First-principles data

HSE06 hybrid DFT predicts that a gallium atom occupying an aluminum lattice site neighboring a vacant aluminum site in corundum (Al2O3) (charge -2, spin 1/2, about C1 symmetry, nucleus: O with 3 Al at 1.86 to 2.00 Å, with the most spin) has an oxygen-17 hyperfine interaction tensor eigenvalue closest to zero of 70.4 MHz, a ¹⁷O principal hyperfine coupling constant (middle by magnitude) of 70.5 MHz, a principal component of A(¹⁷O) with the largest absolute value of -299 MHz and a core-polarization contribution to the ¹⁷O isotropic hyperfine coupling constant of 103 MHz.
ωB97M-V//ωB97X-D3(BJ) predicts that the reaction of PtF6 with HI to form PtF5I and HF in the gas phase has a ratio of the Eckart tunneling-corrected to the uncorrected rate constant for the highest TS at 100 °C of 1, a ratio of the Eckart tunneling-corrected to the uncorrected rate constant for the highest TS at 200 °C of 1, a ratio of the Eckart tunneling-corrected to the uncorrected rate constant for the highest TS at 300 °C of 1 and a ratio of the Eckart tunneling-corrected to the uncorrected rate constant for the highest TS at 400 °C of 1.
r2SCAN meta-GGA predicts that rhombohedral CoPtO2(0001) surface [R-3m] (delafossite structure, 17.8 Å slab, relaxed in the 1×1 cell, cut between atomic planes 2.00 Å apart, with O outermost on one side and Pt on the other, on the side cut with O outermost, for the outermost O atom) (remark: r2SCAN probably overstates the clean faces' magnetism) has a z − z_bulk (z along the outward surface normal) of -0.05 Å, an in-plane shift Δr∥ from the bulk lattice site of 0.01 Å, a Bader effective charge Q of -0.81 e, a shortest oxygen-cobalt distance of 1.853 Å and an on-site magnetic moment m of 0.12 Bohr magnetons.
binary-encounter-Bethe (BEB) theory on G0W0 levels//ωB97X-D3(BJ) predicts that gaseous CuI (name: copper monoiodide) (remark: not checked against measurements) has an electron-impact ionisation rate coefficient for Maxwellian electrons at kT = 2 eV of 5.4e-16 m³/s, an electron-impact ionisation rate coefficient for Maxwellian electrons at kT = 3 eV of 3.4e-15 m³/s, an electron-impact ionisation rate coefficient for Maxwellian electrons at kT = 5 eV of 1.7e-14 m³/s and an electron-impact ionisation rate coefficient for Maxwellian electrons at kT = 10 eV of 7.3e-14 m³/s.
LAK on r2SCAN geometries predicts that an In atom (bonded to 6 O; to 5 O without the defect; 2.61 Å from the defect) at interstitial H (charge -1; as a hydroxyl; nearest metals In at 2.6 Å, In at 2.8 Å, In at 2.8 Å, In at 2.8 Å and In at 3.2 Å) in amorphous In-Zn-O with In:Zn = 2:1 (remark: such values missed their lab check, which had only other elements; a learned potential made the glass; it may ionize in a larger cell; metals trap two of the electrons, and in HSE06 such forms are almost never as stable as charge +1; includes a lasting rearrangement of the glass) has a C_Q (e²qQ/h) of ¹¹⁵In of 257 MHz.
HSE06 hybrid DFT gives Hf on Al's site next to Zr on Al's site in wurtzite AlN [P63mc] (charge +1, spin 1/2, about C1 symmetry, nucleus: Zr with 4 N at 2.04 to 2.10 Å, part of the defect and with the most spin) (remark: not checked against measurements) a CQ(⁹¹Zr) of 38.0 MHz and an asymmetry parameter η of 0.54.
r2SCAN meta-GGA predicts that an O atom (bonded to 3 In and 1 Ga; 3.70 Å from the defect) at an O vacancy holding one H (charge -1; as H on metal; the missing O was bonded to 3 In and 1 Zn; nearest metals In at 1.9 Å, Zn at 2.2 Å, In at 2.3 Å, In at 2.5 Å and Ga at 3.2 Å) in non-crystalline In–Ga–Zn oxide with [In]:[Ga]:[Zn] = 4:1:1 (remark: such values missed their lab check; a learned potential made the glass; it may ionize in a larger cell; metals trap two of the electrons, and in HSE06 such forms are almost never as stable as charge +1) has a ¹⁷O QCC (C_Q) of 2.51 MHz and an electric field gradient asymmetry parameter of 0.40.
r2SCAN meta-GGA predicts that an O atom (bonded to 3 In and 1 Zn at 2.11 to 2.19 Å) in amorphous In-Zn oxide (In:Zn = 5:1) (defect-free, quenched sample 3) (remark: such values missed their lab check; a learned potential made the glass) has a ¹⁷O QCC (C_Q) of -1.11 MHz and an electric field gradient asymmetry parameter of 0.69.
rev-vdW-DF2 predicts that HCO adsorbed on Mo(110) precovered with 6.2 Br per nm² (1.12 nm² cell) (remark: this method missed its lab check on clean surfaces) has a ΔE_form with CH4, H2O and H2 gases as the energy reference of 0.56 eV and a ΔE_ads relative to the clean surface (positive = weaker adsorption) of 0.37 eV.
r2SCAN+rVV10 predicts that one H2O molecule in glassy LaAlO3 (at one cell's bottleneck, centred 1.14 Å from the nearest atom of the undisturbed glass, closest contact H to O 1.40 Å, at the transition state) (remark: a learned potential made the glass; bonds of the glass change; for the intact gas, which may also react with the glass; the gas reacts beyond the saddle; one of the path's saddles is unconfirmed, so the barrier may be too low; a lower path may be missing) has a 7th highest harmonic frequency of the guest (host atoms fixed) of 550 1/cm and a 8th highest harmonic frequency of the guest (host atoms fixed) of 340 1/cm.
PBEsol on HSE06 geometries predicts that a lanthanum atom occupying a hafnium lattice site neighboring the lithium interstitial in baddeleyite-type HfO2 (charge +1, spin 1/2, about C1 symmetry, nucleus: O with 1 Li at 2.02 Å, 2 Hf at 2.03 to 2.11 Å, 1 O at 2.13 Å and 1 La at 2.45 Å, 2.13 Å from the atom with the most spin) has a ¹⁷O isotropic hyperfine coupling constant of -37.4 MHz, an anisotropic ¹⁷O hyperfine coupling constant b (A∥ = a + 2b) of -55.6 MHz, a quadrupolar coupling constant χ of oxygen-17 of -4.81 MHz and a Voronoi atomic spin population ρ of 0.346 electrons.
r2SCAN meta-GGA predicts that In migration by the vacancy mechanism in RuAl [Pm-3m] (on Ru's site, paired with a vacancy of Ru) (remark: this method missed its lab check; an upper bound) has an extrinsic diffusion activation energy (fixed vacancy concentration) of 2.14 eV.
r2SCAN+rVV10 predicts that the carbon interstitial in antimonselite (Sb2Se3) has a nearest-neighbour distance dNN of C (neighbour: Se), charge +4 of 1.79 Å, a nearest-neighbour distance dNN of C (neighbour: Se), charge +2 of 1.98 Å and a nearest-neighbour distance dNN of C (neighbour: Se), charge -2 of 1.92 Å.
r2SCAN+rVV10 gives an antiparallel bilayer of MgBr2 on ZrSe2 with its upper layer shifted 5/6 of the cell's long diagonal from AbC CbA stacking (sites lettered from the bottom, anions in capitals, strained to a common lattice, AbC AcB is at 1/3) (remark: not checked against measurements) a ΔE vs. AbC AcB stacking of 40.63 meV per unit cell, an interlayer distance between facing atomic planes of 3.592 Å and an electrostatic potential jump from the vacuum below to the vacuum above of 99.2 mV.
RPBE predicts that CoSi2(111)/wurtzite AlN(000-1) coincidence interface with Si and N terminations respectively, B on a Si site (one solute atom per 1.10 nm², matched at 9:13 surface cells, rotated by 13.9°, AlN strained by 0.7% and 0.7%) (remark: the same calculation in r2SCAN missed its lab check; an idealized interface, with no sites tried inside the AlN; the conductor would break within itself first) has a Rice-Wang embrittlement energy per solute atom, signed negative for embrittlers and positive for cohesion enhancers, solute ending up on the CoSi2 fracture surface of 0.88 eV.
r2SCAN + Kubo-Greenwood on PBEsol geometries predicts that randomly distributed Cu_Al substitutional defects in cubic ScAl3 [Pm-3m] (12.0 per 100 lattice sites, or 16% of the Al sites, atoms at rest, averaged over directions) has a residual resistivity ρ0 of 48.1 μΩ-cm and a specific residual resistivity of the defects ρ0/c of 4.0 μΩ cm per % of sites.
LAK on r2SCAN geometries predicts that a Ga atom (neighbours O at 1.83, 1.89, 1.91, 1.92 and 2.11 Å; nearest metal Ga at 2.71 Å; 4.63 Å from the defect) at an O vacancy (charge +1; the missing O was bonded to 2 Ga and 1 Zn; nearest metals Zn at 1.4 Å, Ga at 2.1 Å, Ga at 2.5 Å, Ga at 2.7 Å and Ga at 3.3 Å) in amorphous Ga-Zn-O with Ga:Zn = 1:2 (remark: a learned potential made the glass; this form is never the stable one in HSE06) has a s-orbital spin population in the atom's PAW sphere of 0.002 electrons, a p-orbital spin population in the atom's PAW sphere of 0.000 electrons and a nd↑ − nd↓ in the atom's PAW sphere of 0.001 electrons.
DD-r2SCAN predicts that a beryllium atom occupying a gallium lattice site neighboring a cadmium atom occupying a gallium lattice site in GaN (in its lowest form at each charge) (remark: not checked against measurements) has a relaxation volume at charge -1, Fermi level at the top of the valence band of 1.8 Å3, a relaxation volume for q = -1, EF at the CBM of -4.2 Å3, a sensitivity of the defect formation energy to biaxial tensile strain in the (001) plane, charge state -1, electron chemical potential at the VBM of 8 meV/%, a lowest slope of formation energy vs. tensile strain among defect orientations, uniaxial stress along [100], charge -1, Fermi level at the valence band maximum of -17 meV/% and a max. dE_f/dε over orientations (uniaxial stress ∥ [100], tensile ε > 0, q = -1, EF = E_VBM) of 14 meV/%.
r2SCAN+rVV10 gives the polar orthorhombic Pca21 phase of HfO2 with sulfur on 3.12% of the anion sites (stress-free, Hf32O62S2 cell, uniform polarization reversal with oxygen crossing the cation planes, through Pbcm) a cell volume per cation at the saddle point of 33.08 Å3 and a calculated energy band gap (at the transition state) of 3.3 eV.
r2SCAN on r2SCAN+rVV10 geometries gives the reaction La-O + H2O → La-OH + H-O of one molecule with one La-O bond in glassy La2O3 (at one 2.39 Å bond picked for a low product, with the attacked La bonded to 6 O, and the leaving O to 3 La at angles of 105° and 106° to the bond) (remark: the same calculation in r2SCAN+rVV10 missed its lab check on reaction energies; a learned potential made the glass; other bonds change too; the search is unsure in glasses with a metal; the molecule falls apart with no barrier; the attacked bond doesn't fully break) an energy change on reaction, starting from the free gas and the gas-free glass (negative when favoured) of -1.90 eV.
CCSD(T)//ωB97X-D3(BJ) gives the gas-phase dissociative ionization e⁻ + Te(NH2)(NHtBu) → Te(NHtBu) + NH2⁺ + 2 e⁻ (remark: not checked against measurements) a 0 K thermochemical limit for the reaction of 13.39 eV.
r2SCAN+rVV10 gives wurtzite AlN co-doped with Ca (8.33% of cation sites) and Hf (8.33% of cation sites) ((0001) film at +3% biaxial strain, one quasi-random Al40Ca4Hf4N48 cell, uniform polarization reversal through the layered hexagonal structure) a cell volume per cation at the saddle point of 20.70 Å3, a c/a at the transition state of 1.331 and a calculated energy band gap (at the transition state) of 2.2 eV.
r2SCAN on r2SCAN+rVV10 geometries predicts that F-doped 2H-WS2 (P63/mmc) with 1% of S sites substituted (3.7×10²⁰ cm⁻³) (bulk layered crystal, periodic array of neutral dopants, at the undoped r2SCAN+rVV10 lattice, site symmetry m, no spin-orbit coupling) (remark: not checked against measurements; another form is close in energy, and other methods may prefer it) has a conduction valley energy at k = K + 0.25(H − K) relative to the CBM in the undoped host of 0.169 eV.
r2SCAN meta-GGA predicts that an O atom (bonded to 3 Ga; 3.08 Å from the defect) at an O vacancy (charge 0; the missing O was bonded to 3 In and 1 Ga; nearest metals In at 1.7 Å, In at 2.0 Å, Ga at 2.4 Å, In at 2.7 Å and In at 3.6 Å) in amorphous In-Ga oxide (In:Ga = 3:1) (remark: not checked against measurements; a learned potential made the glass; with the core hole its sign may differ) has an initial-state chemical shift of the O 1s binding energy from its mean in the defect-free film of -0.17 eV and an initial-state O 1s core-level shift (CLS) from the same atom's binding energy in the pristine structure of 0.08 eV.
DFT (PBEsol) predicts that the band of the rock of SH2 bonded to Zn (mixed with the wag of SH2 bonded to Zn; the lower in wavenumber of 2 such; one mode per cell) at the reacting site after the step S-H* + HfCl4 → S-HfCl3* + HCl on mixed adlayer of H2S, SH and H on sphalerite-structure ZnS(110), formed by adsorbing one molecule per top-layer Zn and dissociating a third of the molecules (1.2 nm² cell) (remark: not checked against measurements; the product may have lower forms; rough, from few k-points) has an in-plane IR intensity per cell (x + y) of 17 km/mol.
PW6B95-D3(BJ)//ωB97X-D3(BJ) gives the gas-phase formation of Rh(SiCl3)(PF3)2 and HCl from RhCl(PF3)2 and SiHCl3 by silylation (remark: not checked against measurements) an enthalpy of the singlet transition state for step 1 of 2 relative to the separated reactants at 298 K of -53.8 kJ mol⁻¹.
r2SCAN meta-GGA gives a technetium atom occupying a silicon lattice site in beta-Si3N4 (net spin 0 μB at charge -1 and 1 μB at charge -2) (remark: the carrier changes its orbital on the way; from an extrapolated curve; such barriers missed their lab check, and real ones can be far lower) a classical electron-capture energy barrier from the crossing of the configuration-coordinate curves, initial charge -1 of 0.00 eV.
r2SCAN meta-GGA predicts that an In atom (bonded to 5 O; 3.86 Å from the defect) at an O vacancy holding one H (charge -1; as H on metal; the missing O was bonded to 2 Ga and 1 Zn; nearest metals Ga at 1.6 Å, Zn at 1.7 Å, Ga at 1.9 Å, Ga at 2.9 Å and Zn at 3.4 Å) in non-crystalline In–Ga–Zn oxide with [In]:[Ga]:[Zn] = 1:3:2 (remark: such values missed their lab check, which had only other elements; a learned potential made the glass; it may ionize in a larger cell; metals trap two of the electrons, and in HSE06 such forms are almost never as stable as charge +1) has a C_Q (e²qQ/h) of ¹¹⁵In of 270 MHz and an electric field gradient asymmetry parameter of 0.56.
r2SCAN+rVV10 predicts that an unsupported (0001) nanosheet of 6 cation layers taken from the wurtzite polymorph of ZnO (P6_3mc) (2×2 cell, with 3 × (NH2⁻ added on the positive face and H⁺ added on the negative face) per 36 Å² cell) (remark: not checked against measurements; the relaxation didn't fully converge; unsure, as the film's gap is nearly or fully closed in r2SCAN+rVV10; includes the effect of the field from its faces' net charge) has a slab energy in excess of the bulk crystal and free NH3 at 0 K, divided by the total area of both surfaces of 1.142 J/m² and a formation energy from bulk wurtzite (P63mc) and free NH3 molecules at 0 K of 214.8 meV per cation.
HSE06 hybrid DFT predicts that a C vacancy near the interface of SiO2 on 4H-SiC(11-20) (2.3 Å into the 4H-SiC from interface 1, at a site bonded to 4 Si) (remark: one site in one model; the carrier is trapped on other atoms nearby; involves a charge that breaks a bond of the interface's own; this method missed its lab check) has a Fermi contact term of the C-13 hyperfine interaction on the highest-spin-density atom, charge state +1 of 56.4 MHz.
LAK on r2SCAN geometries gives N-substituted Si3Ge (P-4m2, 1.56% of Ge atoms replaced, dopant density 1.9×10²⁰ cm⁻³) (ordered alloy, periodic array of neutral dopants, at the undoped r2SCAN lattice, site symmetry m, no spin-orbit coupling) (remark: not checked against measurements; another form is close in energy, and other methods may prefer it; other states lie between the host-like edges) a calculated Δ(EC − EV) on doping for the host-like band edges of -0.013 eV.
LDA on r2SCAN+rVV10 geometries predicts that a free-standing (011) slab of polar orthorhombic (Pca21) Hf0.5Zr0.5O2 with 12 cation layers (polar axis c, Hf and Zr in alternate planes, bare) (remark: not checked against measurements) has a bulk energy difference ΔE, parent phase minus monoclinic (P21/c) phase of 43.3 meV per cation.